Calculated properties

YSeI (Pmmn), -3% biaxial strain in the (001) plane; sX-LDA; volume 33 Å³/atom
NaAg2AlF6 (Fm-3m); vdW-DF-C09; volume 12 Å³/atom
La2GaAl2Ge (Amm2); DFT (PBEsol); volume 23 Å³/atom
Zn2Sn2SbP3 (C2); DFT-LDA; volume 24 Å³/atom